DFT results

Crystal & Space group & System & Method & Remark & Integrated spin density summed over all F sites [electrons] & Integrated spin density summed over all Hf sites [electrons] & Integrated spin density summed over all O sites [electrons] & Integrated spin density summed over all Y sites [electrons] \\
\hline
HfO$_{2}$ & No. 29 & complex formed by a fluorine-for-oxygen substitution and an yttrium-for-hafnium substitution, q = -1, S = 1/2, 3-fold coordinated O site with a mean Hf–O distance of 2.10 Å, approximate C1 symmetry & DD-PBE0 on HSE06 geometries & this charge is never the stable one; the electron may be partly the host's own & 0.01 & 0.63 & 0.36 & 0.00 \\